Simulation summary

| Compound | Space group | Case | Method | Remark | Highest Γ-point phonon frequency [cm-1] |
|---|---|---|---|---|---|
| orthorhombic Hf₂Nb₃MoN₆ (hafnium niobium molybdenum nitride) | #38 | - | SevenNet-0 (machine-learned potential) | without LO-TO splitting | 566 |
| tetragonal La-Mg-Bi compound LaMgBi₂ | #139 | - | DFT (PBEsol) | without LO-TO splitting | 215 |
| orthorhombic In₂AgP (indium silver phosphide) | #63 | - | PET-OMAD-S (machine-learned potential) | doubtful: it relaxed to a cell whose proportions differ from the given one's by over 8%; without LO-TO splitting | 289 |
| monoclinic Ge₃SiC | #8 | - | SevenNet-l3i5 (machine-learned potential) | without LO-TO splitting | 664 |
| monoclinic C₆H₆N₂OS₂ | #4 | pressurized to 1 GPa | rVV10 | without LO-TO splitting | 3400 |
| trigonal Rh-Ni-Cu compound Rh₄NiCu | #156 | - | PET-OMat-S (machine-learned potential) | without LO-TO splitting | 254 |
| trigonal Si₃C₂Sn | #156 | - | DFT (PBEsol) | without LO-TO splitting | 777 |
| monoclinic C₅H₈N₄O₄ | #9 | pressurized to 6 GPa | rVV10 | without LO-TO splitting | 3446 |
| C42F28 | P-1 | - | rVV10 | without LO-TO splitting | 1627 |
| trigonal Ba₃SSe₂ | #164 | - | DFT-LDA | without LO-TO splitting | 209 |
| orthorhombic KBa₂BiO₅ (potassium barium bismuth oxide) | #71 | - | MACE-MPA-0 (machine-learned potential) | without LO-TO splitting | 545 |
| rhombohedral Mn₁₂Ge₅ (manganese germanide) | #155 | - | PET-OMat-S (machine-learned potential) | without LO-TO splitting | 310 |
| MnNi5Ag6 | Immm | - | SevenNet-0 (machine-learned potential) | without LO-TO splitting | 207 |
| monoclinic CuAg₂SiS₂Se₂ | #5 | - | PET-MAD-S 1.6 (machine-learned potential) | without LO-TO splitting | 454 |
| orthorhombic UBC | #63 | (001) plane strained biaxially by +0.8% | r2SCAN meta-GGA | without LO-TO splitting | 936 |
| monoclinic C₄H₉Cl₂F₃O₃PSeSb | #14 | keeping the C₄H₉Cl₂F₃O₃PSSb lattice | rVV10 | without LO-TO splitting | 3091 |
| orthorhombic LiGe₂As₃ | #44 | - | PET-OMat-S (machine-learned potential) | without LO-TO splitting | 391 |
| trigonal Pt₂Si₃ (platinum silicide) | #164 | - | SevenNet-0 (machine-learned potential) | without LO-TO splitting | 266 |
| trigonal Si₅NbAl₂C₄ | #156 | - | PET-OMAD-S (machine-learned potential) | without LO-TO splitting | 707 |
| rhombohedral Ni₂S₃ (nickel sulfide) | #148 | - | DFT (PBEsol) | without LO-TO splitting | 366 |
| C6H3Cl2NO2 | P21/m | at 6 GPa | PET-OMat-S+D3(BJ) (machine-learned potential) | without LO-TO splitting | 3219 |
| tetragonal Ce-Sn compound CeSn | #141 | - | MACE-MPA-0 (machine-learned potential) | without LO-TO splitting | 135 |
| tetragonal Ti-Pd-Co compound TiPd₂Co | #123 | - | DFT (PBEsol) | without LO-TO splitting | 237 |
| hexagonal In₃AlB₈ (indium aluminum boride) | #191 | - | PET-MAD-S 1.6 (machine-learned potential) | without LO-TO splitting | 839 |